Simulation summary

r²SCAN run on LuMn6Sn6 (space group P6/mmm, No. 191) finished: formation energy per atom = -0.16 eV per atom
r²SCAN+U run on Bi2Cu(SeO3)4 (space group P21/c, No. 14) finished: formation energy per atom = -1.08 eV per atom